First-principles data

We ran harmonic transition-state theory on RPBE//rev-vdW-DF2 on TiI3* → TiI2* + I* on the Al-terminated Al3Ti(110) surface and found that its 200 °C forward rate constant, log10(k/s⁻¹) is 9.9, its 300 °C forward rate constant, log10(k/s⁻¹) is 10.3, its 400 °C forward rate constant, log10(k/s⁻¹) is 10.6 and its log10(k_rev/s⁻¹) at 300 °C, per site at unit coverages is 10.3.
When the gas-phase ion-pair formation e⁻ + HfMeCl → HfCl⁺ + CH3⁻ + e⁻ is calculated with ωB97M-V//ωB97X-D3(BJ) (remark: not checked against measurements; spin-contaminated), the Eth (thermochemical, 0 K) is 10.00 eV.
When GaMe3 adsorbed on bare rutile SnO2(110) (intact molecule, surface coverage 0.78 nm^-2) is calculated with r2SCAN+rVV10 (remark: at best metastable, as a reacted form is lower in r2SCAN+rVV10), the net QTAIM charge of the adsorbate is 0.20 e and the VL shift upon adsorption is -1.11 eV.
We ran r2SCAN+SOC + Boltzmann transport with a constant mean free path on anti-ThCr2Si2-type La2BiO2 (r2SCAN-relaxed structure) (remark: not checked against measurements) and found that its transverse orbital magnetoresistance ratio averaged over three axes for field times mean free path of 100 T nm is 0.41 %, its transverse orbital magnetoresistance ratio averaged over three axes for field times mean free path of 1000 T nm is 22 %, its three-axis-averaged longitudinal orbital magnetoresistance at Bλ = 100 T·nm is 0.067 % and its three-axis-averaged longitudinal orbital magnetoresistance at Bλ = 1000 T·nm is 1.3 %.